* TiSi in Pnma, (001) surface, outer planes as cut: Ti/Si/Si/Ti at depths of 0.0/0.1/1.1/1.2 Å, axes: 6.5 × 3.6 × 5.0 Å: r²SCAN+rVV10//rev-vdW-DF2 (remark: not checked against measurements) WF 4.1 eV
* amorphous GeS2, reaction Ge-S + H2O → Ge-OH + H-S of one molecule with one Ge-S bond, at one 2.23 Å bond picked as typical, with the attacked Ge bonded to 4 S, and the leaving S to 2 Ge at an angle of 109° to the bond, before the molecule comes: r²SCAN+rVV10 (remark: a learned potential made the glass) Bader charge on Ge at the site of attack 1.39 e, Bader effective charge of the departing S atom -0.69 e
* reaction in which aqueous H2O2 oxidizes the silicon–silicon bond of the SiH2(OH)-Si(GeH3)3 cluster model for SiGe, +3 explicit H₂O, c(etchant) = 1 mol/L, stepwise oxidation, alternative to the most favorable path found: ωB97M-V/SMD//B3LYP-D4 (remark: this method missed its lab check) largest free energy barrier at 25 °C measured from the reactants or any preceding minimum 97.7 kJ mol⁻¹
* perovskite cell of 8 SrTiO3 units with co-substitution of 1 Ti by Ta and 1 O by N, lowest-energy configuration found, zero stress, space group P1, pseudocubic axes a ≤ b ≤ c, single-domain response at 0 K and constant strain: PBEsol (remark: the same calculation in r2SCAN+rVV10 missed its lab check; a very soft mode makes the permittivity uncertain along one axis; the cell is polar, so this may be a frozen ferroelectric's response; omits the quantum motion that keeps real SrTiO3 non-polar) average static dielectric constant 201, static relative permittivity along the a axis 279, εb(0) 216, static k value in the c direction 107